DFT results

When a single Rh adatom on TiN(111), with a full layer of O in the places of the next N is calculated with r²SCAN+rVV10 (remark: an idealized termination), the nearest O neighbor distance in the transition-state geometry of the most favorable hop is 2.11 Å, the transition-state height above the clean surface's topmost atom, for the lowest-barrier hop is 1.40 Å, the Bader charge at the transition state of the lowest-barrier hop is 0.51 e and the unsigned Hirshfeld spin moment of the adatom in the transition state for the easiest hop is 1.06 Bohr magnetons.